Computed values

r²SCAN run on AuSnF8 in P-1, no spin finished: formation energy = -1.78 eV/atom
HSEsol run on Na2Al3AsTe4 in P1 finished: volume = 30.6 Å³/atom
HSE06 run on Na3MgNbO5 (sodium magnesium niobium oxide) in C2/c finished: theoretical least direct gap = 5.32 eV
r²SCAN run on Co2IO6 in R3 finished: largest atomic moment = 2.54 μB, magnetisation = 0.00 T, lead of parallel spins over the best other order = -2 meV per magnetic atom
r²SCAN run on Cu7Rh2O8 (copper rhodium oxide) in C2/m finished: density = 6.06 g/cm³, energy above competing phases = 51 meV/atom, cohesive energy = 4.26 eV/atom, states at Fermi level = 0.49 per eV per atom
r²SCAN run on Lu-Hf-Bi compound Lu3Hf2Bi3 in P6_3/mcm finished: magnetic moment = 0.00 μB/atom
r2SCAN+U run on CoMn2F6 in P-1 finished: volume = 12.6 Å³/atom
r2SCAN with spin-orbit coupling run on Ba5Po3F4 in P4/mmm finished: spin splitting at the valence edge in r2SCAN = 0.000 meV, Rashba coefficient of the valence edge in r2SCAN = 0.00 eV Å, spin splitting at the conduction edge in r2SCAN = 0.000 meV, Rashba coefficient of the conduction edge in r2SCAN = 0.00 eV Å, valley splitting of the valence edge in r2SCAN = 0.000 meV